Simulation summary

Within a collision-limit estimate on CCSD(T)//PBE0-D3(BJ), the gas-phase reaction SnMe → Sn + Me (remark: not checked against measurements; spin-orbit coupling is treated only roughly) is found to have a log10 of an upper bound on the high-pressure rate constant in s⁻¹ (200 °C) of -7.2, a log10 of an upper bound on the high-pressure rate constant in s⁻¹ (300 °C) of -3.3 and a log10 of an upper bound on the high-pressure rate constant in s⁻¹ (400 °C) of -0.6.
Silver diffusing by the vacancy mechanism in Zr (P63/mmc, no. 194) (on Zr's site, paired with a vacancy of Zr) was studied in PBEsol on r2SCAN geometries (remark: not checked against measurements), where its migration barrier (within the (001) plane) equals 0.85 eV, its upper bound on the migration barrier (in all three dimensions) equals 0.93 eV, its top of the highest hop in which the guest moves (above the lowest guest-vacancy pair) equals 0.85 eV and its solute-vacancy binding energy (positive if they attract) equals 0.08 eV.
Within ωB97X-V, the gas-phase oxidative addition Ru(PhEt) + NH3 → RuH(PhEt)(NH2) (PhEt: ethylbenzene) is found to have a Hirshfeld charge on the Ru in the first reactant of 0.20 e.
An In atom (bonded to 5 O at 2.06 to 2.31 Å) in amorphous In-Ga-Zn oxide (In:Ga:Zn = 5:1:3) (defect-free, quenched sample 3) was studied in LAK on r2SCAN geometries (remark: such values missed their lab check, which had only other elements; a learned potential made the glass), where its quadrupole coupling C_Q of ¹¹⁵In equals 327 MHz.
Within HSE06 on r2SCAN geometries, an In atom (bonded to 5 O; 3.93 Å from the defect) at interstitial H (charge -1; as H on metal; nearest metals Zn at 1.7 Å, In at 1.9 Å, Ga at 2.4 Å, Zn at 3.2 Å and In at 3.3 Å) in amorphous oxide with a metal composition of In:Ga:Zn = 3:1:2 (remark: such values missed their lab check, which had only other elements; a learned potential made the glass; usually not the lowest form at this charge; the sign means little, as η is near 1) is found to have a quadrupole coupling C_Q of ¹¹⁵In of 134 MHz.
a periodic (001) heterostructure of rutile-structured TiO2 and SiO2 (1 and 1 cation planes in turn, stress-free, space group Cmmm, the ideal rutile cell's axes a ≤ b) was studied in r2SCAN+rVV10 (remark: not checked against measurements), where its lattice constant a equals 4.413 Å, its lattice constant b equals 4.413 Å, its lattice constant c equals 2.787 Å, its volume per formula unit equals 27.13 Å³ and its largest deviation of a cell angle from 90° equals 0.6 degrees.
P42/nmc-phase HfO2 whose cation sites are 6.25% Gd and whose O sites are 1.56% vacant, the vacancies compensating the dopant (clamped to the polar phase's (001) plane at 0% biaxial strain, in its own lowest orientation, one quasi-random Hf30Gd2O63 cell) was studied in DFT-r2SCAN (remark: not checked against measurements; the tetragonal cell is distorted, and is tetragonal only on average), where its mean optical permittivity equals 4.65.
the gas-phase reaction RhCp(CO)(N2) → RhCp(N2) + CO was studied in PBE0-D3(BJ) (remark: not checked against measurements), where its bond dissociation enthalpy at 298 K equals 222.5 kJ/mol and its reaction entropy at 298 K and 1 bar equals 171 J/(mol K).
an O vacancy near the monoclinic-HfO2(001)/amorphous-SiO2 interface (6.0 Å into the amorphous SiO2 from interface 1, total charge 0, reaction: Si-Si + H2 → Si-H + H-Si) was studied in HISS (remark: one path at one site in one model; an end point may not be fully relaxed; not checked against measurements), where its energy of the transition state relative to the neutral site alone and H2 in the gas equals 2.76 eV and its energy of the final state relative to the neutral site alone and H2 in the gas equals 0.03 eV.
An O atom (in a molecule with no bond to the surface; bonded to H and S; donating an H bond to O) of intact adsorbed MeSO3H on amorphous SiO2 bearing 4.1 OH groups per square nanometer (coverage 0.69 per nm²) was studied in PBEsol ΔSCF on r2SCAN+rVV10 geometries (remark: its lab check passed, but had no case like this; one small patch, and a learned potential made the glass; the surface is metastable, as it has a lower form), where its core-level O 1s binding energy (from the vacuum level of the adsorbate-free surface, calibrated to one measured line) equals 539.05 eV and its core-level O 1s binding-energy shift (relative to the substrate's own line) equals 0.88 eV.
An ordered monolayer of the thiol C4H10S (R-SH → RS* + H*, R = butyl, H* on a surface anion) on bare wurtzite ZnO(10-10) (3.98 molecules per nm², 2 per cell) was studied in r2SCAN+rVV10 on rev-vdW-DF2 geometries (remark: this kind of calculation missed its lab check; such changes were mostly too negative), where its change in work function on coating (the step in the vacuum level, with no band bending) equals -0.60 eV.
An O atom (neighbours Zn at 1.93 Å (which has 5 O), Zn at 2.00 Å (4 O), Zn at 2.03 Å (4 O), In at 2.18 Å (4 O); 3.02 Å from the defect) at an O vacancy (charge +1; the missing O was bonded to 1 In and 2 Zn; nearest metals Zn at 1.9 Å, In at 2.0 Å, Zn at 2.9 Å, Zn at 3.3 Å and Zn at 3.4 Å) in amorphous In-Zn-O with In:Zn = 1:2 was studied in DFT-r2SCAN (remark: a learned potential made the glass; it may ionize in a larger cell; this form is never the stable one in HSE06), where its net s spin on the atom (in its PAW sphere) equals 0.007 electrons and its net p spin on the atom (in its PAW sphere) equals 0.065 electrons.